DFT results

With r2SCAN+rVV10 shifted to the HSE06 gap, we obtain for Pb2Se5 (space group P1) a n(0) of 3.64, a high-frequency dielectric constant of 13.3, an optical constant n at 589 nm of 4.38, a long-wavelength birefringence of 0.775, a refractive-index anisotropy at 589 nm of 1.251 and a photon energy hν at the 1 per micron onset of direct absorption of 0.97 eV.
Calculations on Ru4AuAl5 (space group P4/mmm) with r2SCAN meta-GGA yield an unscreened free-electron (Drude) plasma energy of 5.79 eV, a minimum unscreened plasma energy over polarizations of 4.56 eV, a position of the lowest plasmon resonance of 22.30 eV, an opaque-surface solar absorptance α_sol of 41 %, a light transmittance τv of a 10 nm layer of 37 % and a hyperbolic window width of 0.00 eV.
Calculations on As1 F1 O1 (space group Pna21) with r2SCAN+rVV10 yield a mean atomic volume of 16.2 A^3/atom.
Calculations on Ca1 Ge2 Ir1 La1 (space group C2/m) with r2SCAN meta-GGA yield a N(EF) including spin-orbit coupling of 0.49 per eV per atom.